First-principles data

DFT (r2SCAN) predicts that CaZr(AsO$_4$)$_2$ (I$\bar{4}$m2) has a nearest neighbours (As–O) of 1.69 Å, a nearest neighbours (Zr–O) of 2.20 Å and a nearest neighbours (Ca–O) of 2.28 Å.
r2SCAN+rVV10 predicts that NaGa$_5$I$_6$ (C2/m) has a nearest neighbours (Na–I) of 3.19 Å and a nearest neighbours (Ga–I) of 3.21 Å.
DFT (r2SCAN) predicts that CaCoPdSi$_2$ (I$\bar{4}$m2) has a nearest neighbours (Co–Si) of 2.37 Å, a nearest neighbours (Pd–Si) of 2.37 Å and a nearest neighbours (Ca–Si) of 3.13 Å.
r2SCAN+rVV10 gives Fr2K5O2Cl3 (I4/mmm) a nearest neighbours (K–O) of 2.57 Å, a nearest neighbours (Fr–O) of 2.74 Å and a nearest neighbours (K–Cl) of 3.30 Å.
DFT (r2SCAN) predicts that TiNb$_2$Ge$_2$ (P4/mbm) has a nearest neighbours (Ge–Ge) of 2.55 Å, a nearest neighbours (Nb–Ge) of 2.60 Å and a nearest neighbours (Ti–Ge) of 2.65 Å.
r2SCAN+rVV10 gives ordered La$_3$PTe$_{1.5}$Se$_{0.5}$ (C2/m) a nearest neighbours (La–P) of 2.93 Å, a nearest neighbours (La–Se) of 3.05 Å and a nearest neighbours (La–Te) of 3.22 Å.
DFT (r2SCAN) predicts that Pd9Sn2Te (P4/mmm) has a nearest neighbours (Pd–Pd) of 2.81 Å, a nearest neighbours (Pd–Sn) of 2.82 Å and a nearest neighbours (Pd–Te) of 2.85 Å.
DFT (r2SCAN) gives Cu$_2$ZrTe$_2$Se (C2/m) a nearest neighbours (Cu–Se) of 2.45 Å, a nearest neighbours (Zr–Se) of 2.54 Å and a nearest neighbours (Cu–Te) of 2.57 Å.
DFT (r2SCAN) gives Ti$_2$AuZn$_3$ (Fmmm) a nearest neighbours (Zn–Zn) of 2.44 Å, a nearest neighbours (Au–Zn) of 2.55 Å and a nearest neighbours (Ti–Ti) of 2.83 Å.
DFT (r2SCAN) predicts that TiNb$_4$In (Cmmm) has a nearest neighbours (Nb–Nb) of 2.82 Å, a nearest neighbours (Ti–Nb) of 2.82 Å and a nearest neighbours (Ti–In) of 2.87 Å.
DFT (r2SCAN) gives Ti$_5$Ni$_2$Zn$_4$ (Pbam) a nearest neighbours (Ti–Ni) of 2.44 Å, a nearest neighbours (Ni–Zn) of 2.57 Å and a nearest neighbours (Ti–Zn) of 2.74 Å.
DFT (r2SCAN) predicts that KLi2SnF8 (P-1) has a nearest neighbours (Li–F) of 1.93 Å, a nearest neighbours (Sn–F) of 1.96 Å and a nearest neighbours (K–F) of 2.64 Å.